First-principles data

crystal, system, method, remark, "Mg 2p3/2 core ionization energy (relative to the vacuum level of the surface with no adsorbate, calibrated using one experimental peak) [eV]"
bare MgO(100), "surface Mg atom (bonded to H and 5 O; level with the adsorbate-free surface's top heavy atom; one of 2 alike) beside intact adsorbed SiH3(NMe2), coverage 0.71 per nm²", HSE06 ΔSCF on r2SCAN+rVV10 geometries, "its lab check passed, but had no case like this; its calibration, in a metal, may not carry over", 53.72